| Formula | Case | Theory | Remark | Result |
|---|---|---|---|---|
| a-SiO₂ (4.1 F/nm²) | etch step (*O)SiF3 + CF2(g) → SiF3-CF2-*O (CF2 inserting into the Si-O back bond; once the site has reacted with 1 HF), at a site with one Si that starts bonded to F at 1.56, F at 1.57, F at 1.57 and O at 1.61 Å, whose 1.61 Å bond breaks, 1.45 nm² cell | r2SCAN+rVV10 | one edge is a state of the slab's back; one patch of a glass that a learned potential made; one site of one small amorphous model; the surface is metastable, as it has a lower form | calculated band gap of the thin slab before the reaction step, including surface states 6.46 eV; calculated gap between the highest occupied and lowest unoccupied levels of the thin slab at the TS, including surface states 5.01 eV; calculated energy gap Eg of the thin slab with its surface states after reaction, before product desorption 6.51 eV |
| H/Si₀.₅Ge₀.₅(100)-(2×1) at a coverage of one H on each dimer atom | etch step (*Ge)Si(OH)3 + H2O(g) → *GeH + Si(OH)4(g) (H2O breaking the last Si-Ge back bond; once the site has reacted with 2 H2O), reacting Si initially has nearest neighbors O at 1.63, 1.64 and 1.64 Å and Ge at 2.39 Å and loses its bond to the one at 2.39 Å, 1.22 nm² cell | HSE06-D3(BJ)//r2SCAN+rVV10 | its k-points omit Γ, so the gap may be too wide; one random arrangement of the alloy | calculated band gap of the thin slab before the reaction step, including surface states 2.14 eV; highest occupied level of the slab relative to the vacuum level before reaction -5.39 eV; vacuum-aligned LUMO level of the starting slab -3.24 eV; calculated gap between the highest occupied and lowest unoccupied levels of the thin slab at the TS, including surface states 1.95 eV |